Simulation summary

When YMgRhAu (F-43m) is calculated with r2SCAN meta-GGA, the E_form is -0.7 eV/atom. We ran r²SCAN+U on CrHfSnO6 (P-31c) and found that its E_form is -2.5 eV/atom.